Calculated properties

Q: What does vdW-DF give for Ta2TiC3 (tantalum titanium carbide) [No. 71]?
A: The density of states within about 0.4 eV of the Fermi level is 0.307 states/eV per atom.

Q: What does GGA-PBE give for LuScAsP [I-4m2]?
A: The density of states within about 0.4 eV of the Fermi level is 0.135 states/eV per atom and the energy of mixing from LuScP2 and LuScAs2 in the P4/mmm structure is 7.728 meV/atom.

Q: What does GGA-PBEsol give for substitutional hafnium on the yttrium site in Ce2YO3 (cerium yttrium oxide) [No. 164] (sublattice concentration 1/4) (remark: doubtful)?
A: The density of states within about 0.4 eV of the Fermi level is 1.283 states/eV per atom.

Q: What does PBE+D3(BJ) give for substitutional nitrogen on the sulfur site (site 3 of 3) in TaWS3Te [No. 156] (N doping level: 16.7%)?
A: The density of states within about 0.4 eV of the Fermi level is 0.324 states/eV per atom.